First-principles data

formula	space group	case	method	remark	result
gaseous In(acac)(Me)2	-	from the crystal with space group P-1, 2 formula units per primitive cell	rev-vdW-DF2	-	permanent dipole moment 1.47 D; mean bond length ⟨d(In–O)⟩ 2.196 Å; mean bond length ⟨d(In–C)⟩ 2.155 Å
amorphous InZnO_x (In/Zn = 1/1)	-	Zn atom (bonded to 4 O; 3.42 Å from the defect) at interstitial H (charge +1; as a hydroxyl; nearest metals Zn at 2.5 Å, Zn at 2.5 Å, In at 2.8 Å, In at 2.9 Å and In at 3.1 Å)	HSE06 on r2SCAN geometries	such values missed their lab check; a learned potential made the glass	nuclear quadrupole coupling constant C_Q of ⁶⁷Zn -16.8 MHz
decomposition of chemisorbed or physisorbed TiBr2 to surface-bound TiBr and Br on N/Ti-terminated TiN(100)	-	-	harmonic transition-state theory on r2SCAN+rVV10//rev-vdW-DF2	the same calculation in rev-vdW-DF2 missed its lab check on barriers	lg(k_fwd/s⁻¹) at 200 °C -1.6; lg(k_fwd/s⁻¹) at 300 °C 0.9; lg(k_fwd/s⁻¹) at 400 °C 2.7; base-10 logarithm of the per-site reverse rate constant in s⁻¹ at 300 °C and unit coverages 10.9
amorphous In-Ga-Zn oxide (In:Ga:Zn = 1:3:2)	-	Zn atom (bonded to 4 O at 1.92 to 2.15 Å), defect-free, quenched sample 1	r²SCAN	such values missed their lab check; a learned potential made the glass	nuclear quadrupole coupling constant C_Q of ⁶⁷Zn 22.1 MHz; η (EFG) 0.33
amorphous InGaO_x (In/Ga = 1/2)	-	H atom (neighbours Ga at 1.58 Å (which has 3 O), In at 2.20 Å (5 O); nearest O at 2.69 and 2.73 Å) at an O vacancy holding one H (charge 0; as H on metal; the missing O was bonded to 2 In and 1 Ga; nearest metals Ga at 1.6 Å, In at 2.2 Å, In at 2.7 Å, Ga at 3.1 Å and Ga at 3.4 Å)	LAK on r2SCAN geometries	not checked against measurements; a learned potential made the glass; this form is never the stable one in HSE06	isotropic hyperfine coupling a_iso(¹H) 33.4 MHz; principal value of A(¹H) with the smallest magnitude 30.2 MHz; intermediate-magnitude principal value of the ¹H hyperfine tensor 31.8 MHz; strongest principal hyperfine coupling to the hydrogen-1 nucleus 38.4 MHz
CoSi2 (cobalt disilicide)	Fm-3m	silver on the silicon site (Ag_Si), Δμi ≤ 0 and vacancy E_f ≥ 0 as the only bounds on the rich limits, no limits from other compounds	optB86b-vdW on r2SCAN geometries	not checked against measurements	Ag impurity formation energy in the Co-rich limit, referenced to bulk Ag 1.80 eV; Ag impurity formation energy in the Si-rich limit, referenced to bulk Ag 2.47 eV
α-cristobalite SiO2(101) with 4.9 single Si-OH groups per nm²	-	etch step (*O)3Si(OH) + HF(g) + MeOH(g) → (*O)3SiF + CH3OH(g) + H2O(g) (HF replacing OH, with MeOH as the proton's relay), simulation cell with a 1.63 nm² cross-section parallel to the surface	HSE06-D3(BJ)//r2SCAN+rVV10	r2SCAN+rVV10 missed its lab check on barriers	ΔE‡ relative to the adsorbed state 1.01 eV; energy of the transition state relative to the isolated reactants -0.35 eV; energy barrier of the back reaction from the adsorbed products 1.02 eV; max_(i<j) (Ej − Ei) along the reaction path, including desorption 1.06 eV
BH3 adsorbed on Mo(110) precovered with 8.9 Cl per nm²	-	1.12 nm² cell	RPBE//rev-vdW-DF2	the same calculation in rev-vdW-DF2 missed its lab check on clean surfaces; the layer rearranges into a higher form than its reference, and a lower one may exist	adsorbate binding energy (negative = attractive) -0.28 eV; adsorption energy penalty vs. the clean surface (positive = weaker binding) 2.16 eV